Calculated properties

1. low-cristobalite SiO2(101) (single-silanol coverage: 4.9 nm⁻²), band of the O-H stretch of hydrogen-bonded OH bonded to Si (the 3rd highest in wavenumber of 3 such; one mode per cell) at the reacting site after the step O-H* + Si(nPr)(OMe)3 → O-Si(nPr)(OMe)2* + MeOH, in-plane cell area of 1.6 nm²: r2SCAN+rVV10 (remark: such values missed their lab check in r2SCAN+rVV10; the product may have lower forms; rough for a hydrogen-bonded group) Morse-corrected vibrational frequency 3061 cm^-1
2. Ru(0001) (clean surface), inhibitor layer of butylphosphonic acid (bound by BuPO3H2 → PC4H10O3* + ½ H2), A = 1.57 nm² per cell: rev-vdW-DF2//r2SCAN+rVV10 (remark: r2SCAN+rVV10 missed its lab check on layers' densities and losses) saturation coverage, until sites run out or further molecules gain over 1.7 eV less than the first 5.7 molecules per nm²
3. clean Si(001)-(2×1) surface with a nearby P atom in the nearest equivalent top site without a bond to the reaction site, reaction SiH4(g) → SiH3* + H* (dissociative adsorption) at the two atoms of one dimer (bare Si and bare Si), A = 2.36 nm² per surface cell: r2SCAN+rVV10 (remark: not checked against measurements) adsorption energy before reaction (negative if bound) -0.36 eV, product energy referenced to the separated reactants -2.32 eV
4. magnesium–krypton neutral-atom pair in isolation, lowest electronic state found, relative to the separated-atom limit: scalar-relativistic r2SCAN (remark: not checked against measurements) interaction energy at a separation of 0.5 Å 907.0 eV, interaction energy at a separation of 0.6 Å 529.7 eV, interaction energy at a separation of 0.7 Å 312.8 eV, interaction energy at a separation of 0.8 Å 194.1 eV, interaction energy at a separation of 0.9 Å 127.7 eV, interaction energy at a separation of 1 Å 88.10 eV